P21/c monoclinic HfO₂ in which N occupies 1.56% and H occupies 1.56% of the anion sites, Hf₃₂O₆₂NH supercell, cell shape and volume relaxed to zero stress by HSE06 hybrid DFT (remark: not checked against measurements) -> mean optical dielectric constant 4.32
Sn-for-Ta substitution in amorphous Ta₄N, arithmetic mean over sites by PBEsol on r²SCAN geometries (remark: not checked against measurements; a learned potential made the glass; some hops don't start from their lowest state; some hops differ from the host atom's; only 2 sites gave a value; sites were chosen for an easy hop of the host's atom) -> vacancy binding energy, E_b, with a neighbouring Ta vacancy (positive if attractive) 0.27 eV
clean rutile SnO₂ (110) surface, ordered monolayer of the phosphonic acid C8H19O3P (R-PO(OH)2 → RPO3H* + H*, R = octyl, H* on a surface anion), Γ = 2.33 molecules nm⁻², 1/cell by rev-vdW-DF2 (remark: this kind of calculation missed its lab check; sensitive to the slab's thickness; such tilts were far too large; protons moved, so the layer isn't quite the equation's product) -> chain tilt with respect to the substrate normal 66 deg
elementary step CH₃C(C)NC(CH₂)NC(CH₂)CH₂* → CH₃C(C)NCCH₂* + CH₂C(CH₂)N* over Al/Cu-terminated η2-CuAl(001) with lattice axes ordered b < c < a by harmonic transition-state theory on rev-vdW-DF2 (remark: this method missed its lab check on barriers) -> log10(k_f/s⁻¹) at 200 °C 1.6, log10(k_f/s⁻¹) at 300 °C 3.8, log10(k_f/s⁻¹) at 400 °C 5.3, log10 of the site-normalized backward rate constant in s⁻¹ at unit coverages, 300 °C -1.8
a free-standing (011) film of 8 cation layers cut from polar orthorhombic (Pca21) ZrO2, polar axis c, 1×2 cell, with 1 × (O²⁻ added on the positive face and O²⁻ taken off on the negative face) per 76 Å² cell by PBEsol on r²SCAN+rVV10 geometries (remark: not checked against measurements; the bare film is only metastable) -> (E − E_bare)/N for N charge pairs placed on the film's surfaces -1.120 eV
the reaction AlBrI2* → AlI2* + Br* on Al-terminated D023-ZrAl3(110) by harmonic transition-state theory on optB88-vdW//rev-vdW-DF2 (remark: the same calculation in rev-vdW-DF2 missed its lab check on barriers) -> log10(k_f/s⁻¹) at 200 °C 12.2, log10(k_f/s⁻¹) at 300 °C 12.3, log10(k_f/s⁻¹) at 400 °C 12.3, log10 of the site-normalized backward rate constant in s⁻¹ at unit coverages, 300 °C 11.0, log10 of the reactive sticking coefficient at 300 °C 0.0
an extra K atom in amorphous Ni60Nb40, relaxed from the largest voids, mean over sites by r2SCAN meta-GGA (remark: this method missed its lab check; a learned potential made the glass; single hops understate the barrier to diffusion) -> min E_m (single hop) 1.61 eV
A-lanthanum oxide, complex formed by a Si-for-La substitution and a N-for-O substitution, lowest-energy structure taken separately for each charge by r2SCAN meta-GGA (remark: not checked against measurements) -> lowest principal value of the elastic dipole tensor for q = +2, E_F = E_VBM (positive = expansive) -14.5 eV, median eigenvalue of P_ij for q = +2 and E_F = E_v (positive = lattice expansion) -6.3 eV, most positive principal value of the elastic dipole tensor for charge state +2, Fermi level pinned at the VBM (positive for an expansive defect) 3.7 eV
a-InGaZnO₄ (low density, 5.53 g/cc), O atom (neighbours In at 2.01 Å (which has 5 O), In at 2.08 Å (5 O), In at 2.59 Å (6 O)), quenched sample no. 4, free of defects, convolved with a 1 eV broadening function, energies calibrated on the observed peak of ZnO by LAK with a full core hole on r²SCAN geometries (remark: such values missed their lab check; a learned potential made the glass) -> onset energy of the oxygen K-edge NEXAFS spectrum at the 0.25 Mb level 530.29 eV, intensity-weighted mean energy of the O K-edge absorption (528–548 eV) 538.13 eV, photon energy of the 1st of 5 absorption maxima at the oxygen K edge 532.0 eV, position of the 2nd of 5 oxygen K-edge absorption peaks 534.9 eV, energy of the 3rd of 5 peaks in the O K-edge XAS spectrum 539.1 eV, O K-edge XAS peak position (4th of 5 peaks) 542.1 eV
amorphous In-Ga-O with In:Ga = 2:1, In atom (neighbours O at 2.13, 2.16, 2.19 and 2.20 Å; H at 1.83 Å; nearest metal Ga at 3.04 Å; 1.82 Å from the defect) at an O vacancy holding one H (charge -1; as H on metal; the missing O was bonded to 4 In; nearest metals In at 2.0 Å, In at 2.2 Å, In at 2.4 Å, In at 2.6 Å and Ga at 3.4 Å) by r2SCAN meta-GGA (remark: such values missed their lab check, which had only other elements; a learned potential made the glass; it may ionize in a larger cell; metals trap two of the electrons, and in HSE06 such forms are almost never as stable as charge +1; includes a lasting rearrangement of the glass) -> C_Q(¹¹⁵In) -183 MHz, quadrupolar asymmetry parameter η_Q 0.87
gaseous Hf(OMe)4(SMe2), name: (dimethyl sulfide)tetramethoxohafnium by ωB97M-V//ωB97X-D3(BJ) -> S(3p) character of the attached electron's orbital after anion fragmentation 78 %, C(2p) character of the attached electron's orbital after anion fragmentation 13 %, H(1s) character of the attached electron's orbital after anion fragmentation 4 %, r.m.s. radius of the captured electron's orbital in the anion after dissociation 1.9 angstrom
chlorine-passivated Si₀.₅Ge₀.₅(100)-2×1 surface with a single Cl bonded to every dimer atom, etch step (*Ge)GeCl3 + H(g) → *Ge• + GeHCl3(g) (H• breaking the last Ge-Ge back bond; once the site has reacted with 2 Cl2), at a site with one Ge that starts bonded to Cl at 2.17, Cl at 2.17, Cl at 2.19 and Ge at 2.57 Å, whose 2.57 Å bond breaks, 1.22 nm² cell by r²SCAN+rVV10 (remark: includes the strain of a crowded layer; one random arrangement of the alloy) -> Ge-H distance at the transition state (a bond that the reaction forms) 2.02 Å, TS bond distance of the Ge–Ge bond cleaved in the reaction 2.60 angstrom, ν_imag(TS) (lower bound) 277 1/cm